Calculated properties

GaN (gallium nitride), sodium substituting for gallium (NaGa), charge +1, 3 unpaired electrons by r2SCAN meta-GGA (remark: sensitive to a small gap between the defect's levels) → on-site force constant of Na (softest direction) 5.0 eV/Å², on-site force constant of Na (intermediate direction) 6.5 eV/Å², on-site force constant of Na (stiffest direction) 6.6 eV/Å²
InP (indium phosphide), interstitial sodium atom (Na$_{i}$), charge +1 by DFT (PBEsol) → on-site force constant of Na (in any direction) 5.4 eV/Å²